bond-breaking step that turns adsorbed C2H6 into adsorbed C2H5 plus hydrogen adatom on Al/Sc-terminated Al3Sc(111); harmonic transition-state theory on optB88-vdW//rev-vdW-DF2 (remark: the same calculation in rev-vdW-DF2 missed its lab check on barriers); log10 of the rate constant of the forward reaction in s⁻¹ at 200 °C -0.8; log10 of the rate constant of the forward reaction in s⁻¹ at 300 °C 1.5; log10 of the rate constant of the forward reaction in s⁻¹ at 400 °C 3.1; log10 of the reverse rate coefficient in s⁻¹ per surface site at 300 °C, for unit coverages of the reacting species 3.2; log10 of the reactive sticking coefficient at 300 °C -10.2
Ru(CH2CHCH)* → Ru* + CH2CHCH* on the Ru(0001) surface; harmonic transition-state theory on rev-vdW-DF2 (remark: this method missed its lab check on barriers); log10 of the rate constant of the forward reaction in s⁻¹ at 200 °C 10.2; log10 of the rate constant of the forward reaction in s⁻¹ at 300 °C 10.7; log10 of the rate constant of the forward reaction in s⁻¹ at 400 °C 11.0; log10 of the reverse rate coefficient in s⁻¹ per surface site at 300 °C, for unit coverages of the reacting species 9.3
reaction Ti(CH3)2Cp2* → Ti(CH3)2(Cp)* + (Cp)* on Si-terminated C54-TiSi2(111); harmonic transition-state theory on RPBE//rev-vdW-DF2 (remark: a much lower path may exist; DFT didn't follow the whole path; the reactant is unbound in this method, so this means little); log10 of the rate constant of the forward reaction in s⁻¹ at 200 °C -2.5; log10 of the rate constant of the forward reaction in s⁻¹ at 300 °C 0.2; log10 of the rate constant of the forward reaction in s⁻¹ at 400 °C 2.2
bond-breaking step that turns adsorbed CHNH2 into adsorbed CNH2 plus hydrogen adatom on Ni/Si-terminated NiSi(111); harmonic transition-state theory on rev-vdW-DF2 (remark: this method missed its lab check on barriers); log10 of the rate constant of the forward reaction in s⁻¹ at 200 °C 1.6; log10 of the rate constant of the forward reaction in s⁻¹ at 300 °C 3.8; log10 of the rate constant of the forward reaction in s⁻¹ at 400 °C 5.4; log10 of the reverse rate coefficient in s⁻¹ per surface site at 300 °C, for unit coverages of the reacting species 5.6
reaction Al(EtCp)Cl2* → AlCl2* + (EtCp)* on Al-terminated RuAl(100); harmonic transition-state theory on RPBE//rev-vdW-DF2; log10 of the rate constant of the forward reaction in s⁻¹ at 200 °C 4.5; log10 of the rate constant of the forward reaction in s⁻¹ at 300 °C 6.1; log10 of the rate constant of the forward reaction in s⁻¹ at 400 °C 7.3; log10 of the reverse rate coefficient in s⁻¹ per surface site at 300 °C, for unit coverages of the reacting species 5.3; log10 of the reactive sticking coefficient at 300 °C -4.7
the reaction C2H2* → CHC* + H* on Mo(111); harmonic transition-state theory on optB88-vdW//rev-vdW-DF2 (remark: the same calculation in rev-vdW-DF2 missed its lab check on barriers); log10 of the rate constant of the forward reaction in s⁻¹ at 200 °C 8.4; log10 of the rate constant of the forward reaction in s⁻¹ at 300 °C 9.3; log10 of the rate constant of the forward reaction in s⁻¹ at 400 °C 9.9; log10 of the reverse rate coefficient in s⁻¹ per surface site at 300 °C, for unit coverages of the reacting species 5.3; log10 of the reactive sticking coefficient at 300 °C 0.0
TaBr2* + NH2* formation from Ta(NH2)Br2* on the (10-11) plane of ε-TaN with a terminating N layer; harmonic transition-state theory on r²SCAN+rVV10//rev-vdW-DF2 (remark: the same calculation in rev-vdW-DF2 missed its lab check on barriers); log10 of the rate constant of the forward reaction in s⁻¹ at 200 °C 4.2; log10 of the rate constant of the forward reaction in s⁻¹ at 300 °C 5.7; log10 of the rate constant of the forward reaction in s⁻¹ at 400 °C 6.7; log10 of the reverse rate coefficient in s⁻¹ per surface site at 300 °C, for unit coverages of the reacting species 3.6
NH3* → NH2* + H* on Rh(111) precovered with 3.0 CH2CHCH2/nm², 1.01 nm² cell; harmonic transition-state theory on RPBE//rev-vdW-DF2; log10 of the rate constant of the forward reaction in s⁻¹ at 200 °C 2.0; log10 of the rate constant of the forward reaction in s⁻¹ at 300 °C 4.1; log10 of the rate constant of the forward reaction in s⁻¹ at 400 °C 5.5; log10 of the reverse rate coefficient in s⁻¹ per surface site at 300 °C, for unit coverages of the reacting species 4.9; log₁₀ of the reaction probability per gas-surface collision at 300 °C, without blocking by the layer -12.7
breakdown of CHCHCCCHCHC already adsorbed on iridium (211) into CCHCHC* and CHCHC*; harmonic transition-state theory on RPBE//rev-vdW-DF2; log10 of the rate constant of the forward reaction in s⁻¹ at 200 °C -1.1; log10 of the rate constant of the forward reaction in s⁻¹ at 300 °C 1.4; log10 of the rate constant of the forward reaction in s⁻¹ at 400 °C 3.1; log10 of the reverse rate coefficient in s⁻¹ per surface site at 300 °C, for unit coverages of the reacting species -6.2
the reaction SiCl3CH3* → SiCl2CH3* + Cl* on Si-terminated TaSi2(10-12); harmonic transition-state theory on r²SCAN+rVV10//rev-vdW-DF2 (remark: the same calculation in rev-vdW-DF2 missed its lab check on barriers); log10 of the rate constant of the forward reaction in s⁻¹ at 200 °C 5.1; log10 of the rate constant of the forward reaction in s⁻¹ at 300 °C 6.3; log10 of the rate constant of the forward reaction in s⁻¹ at 400 °C 7.2; log10 of the reverse rate coefficient in s⁻¹ per surface site at 300 °C, for unit coverages of the reacting species -0.6; log10 of the reactive sticking coefficient at 300 °C -6.3
HCl(a) → Cl(a) + H(a) step on a hexagonal MoSi2(10-11) slab terminated by Si; harmonic transition-state theory on r²SCAN+rVV10//rev-vdW-DF2 (remark: the same calculation in rev-vdW-DF2 missed its lab check on barriers); log10 of the rate constant of the forward reaction in s⁻¹ at 200 °C 10.3; log10 of the rate constant of the forward reaction in s⁻¹ at 300 °C 10.5; log10 of the rate constant of the forward reaction in s⁻¹ at 400 °C 10.6; log10 of the reverse rate coefficient in s⁻¹ per surface site at 300 °C, for unit coverages of the reacting species -3.0; log10 of the reactive sticking coefficient at 300 °C -1.4
Langmuir–Hinshelwood step CH* + O* → C* + OH* on Pt(111); harmonic transition-state theory on r²SCAN+rVV10//rev-vdW-DF2 (remark: the same calculation in rev-vdW-DF2 missed its lab check on barriers); common logarithm of the rate constant of the forward reaction in s⁻¹ per site, at 200 °C and unit coverages -8.3; common logarithm of the rate constant of the forward reaction in s⁻¹ per site, at 300 °C and unit coverages -4.5; common logarithm of the rate constant of the forward reaction in s⁻¹ per site, at 400 °C and unit coverages -1.8; log10 of the reverse rate coefficient in s⁻¹ per surface site at 300 °C, for unit coverages of the reacting species -0.9
the reaction Ti(N(CH3)2)2(NH)Cl2* → Ti(N(CH3)2)2Cl2* + NH* on N/Ti-terminated TiN(100); harmonic transition-state theory on optB88-vdW//rev-vdW-DF2 (remark: the same calculation in rev-vdW-DF2 missed its lab check on barriers); log10 of the rate constant of the forward reaction in s⁻¹ at 200 °C -9.7; log10 of the rate constant of the forward reaction in s⁻¹ at 300 °C -5.7; log10 of the rate constant of the forward reaction in s⁻¹ at 400 °C -2.9; log10 of the reverse rate coefficient in s⁻¹ per surface site at 300 °C, for unit coverages of the reacting species 2.4
WO(OH)(ads) → WO2(ads) + H(ads) on Si-terminated tetragonal WSi2(112); harmonic transition-state theory on rev-vdW-DF2 (remark: this method missed its lab check on barriers); log10 of the rate constant of the forward reaction in s⁻¹ at 200 °C 4.7; log10 of the rate constant of the forward reaction in s⁻¹ at 300 °C 6.0; log10 of the rate constant of the forward reaction in s⁻¹ at 400 °C 6.9
the reaction CH2CCCHCHCH* → CH2CCCHCHC* + H* on Al/Ir-terminated IrAl(110); harmonic transition-state theory on r²SCAN+rVV10//rev-vdW-DF2 (remark: the same calculation in rev-vdW-DF2 missed its lab check on barriers); log10 of the rate constant of the forward reaction in s⁻¹ at 200 °C 3.6; log10 of the rate constant of the forward reaction in s⁻¹ at 300 °C 5.3; log10 of the rate constant of the forward reaction in s⁻¹ at 400 °C 6.5; log10 of the reverse rate coefficient in s⁻¹ per surface site at 300 °C, for unit coverages of the reacting species 5.1
the reaction Al(N(CH3)2)3* + RhCl3* → Al(N(CH3)2)3Cl* + RhCl2* on Al/Rh-terminated RhAl(110); harmonic transition-state theory on optB88-vdW//rev-vdW-DF2 (remark: the same calculation in rev-vdW-DF2 missed its lab check on barriers; only an estimate, as no saddle converged); common logarithm of the rate constant of the forward reaction in s⁻¹ per site, at 200 °C and unit coverages 6.9; common logarithm of the rate constant of the forward reaction in s⁻¹ per site, at 300 °C and unit coverages 7.7; common logarithm of the rate constant of the forward reaction in s⁻¹ per site, at 400 °C and unit coverages 8.3; log10 of the reverse rate coefficient in s⁻¹ per surface site at 300 °C, for unit coverages of the reacting species 3.9